Computed values

Task: estimate the PET-OMat-S (machine-learned potential) result for Co3Al2B2 in Cmmm, no. 65 (remark: without LO-TO splitting).
Answer: ω_max(Γ) 857 cm^-1

Experiment gives unstrained C (diamond, Fd-3m) a highest zone-centre phonon of 1331 cm⁻¹ (Raman).
Task: estimate the GFN1-xTB (tight binding) result for C in R-3m, no. 166 (strained +1.2% in shear between [1-100] and [0001]) (remark: doubtful: the k-mesh, or the interpolation on it, may be too coarse; without LO-TO splitting).
Answer: ω_max(Γ) 1516 cm^-1

Q: What does HSEsol give for ZrCuIn in P6_3mc, no. 186 (remark: without LO-TO splitting)?
A: The ω_max(Γ) is 222 cm^-1.

Q: What does PBE0 give for RbAsH2 in Imm2 (remark: without LO-TO splitting)?
A: The ω_max(Γ) is 2136 cm^-1.